Simulation summary

Task: estimate the binary-encounter-Bethe (BEB) theory on G0W0 levels//ωB97X-D3(BJ) result for gaseous Co(SiCl3)(CO)2 (name: dicarbonyl(trichlorosilyl)cobalt) (remark: not checked against measurements; a ground state's spin is unsure).
Answer: total electron-impact ionization cross section at 10 eV 0.271 Å², total electron-impact ionization cross section at 12 eV 1.02 Å², total electron-impact ionization cross section at 15 eV 3.32 Å², total electron-impact ionization cross section at 20 eV 7.67 Å², total electron-impact ionization cross section at 30 eV 14.4 Å² and total electron-impact ionization cross section at 50 eV 20.4 Å²